With MACE-MPA-0+D3(BJ) (machine-learned potential), we obtain for the (010) face of TiVO$_4$ [Pmn2$_1$] (7.4 Å thin film) a surface energy of 0.87 J m⁻².
Calculations on the (100) face of tetragonal HfO$_2$ (7.2 Å thin film) with DFT-r2SCAN yield a surface energy of 1.23 J m⁻².
With MACE-MPA-0 (machine-learned potential), we obtain for the (010) face of CdHg$_2$ZnS$_4$ [Cm] (4.1 Å thin film) a surface energy of 0.18 J m⁻².
Calculations on the (010) surface of Cu2SnS3 [Cc] (5.7 Å film) with MACE-MPA-0 (machine-learned potential) yield a surface energy of 0.40 J m⁻².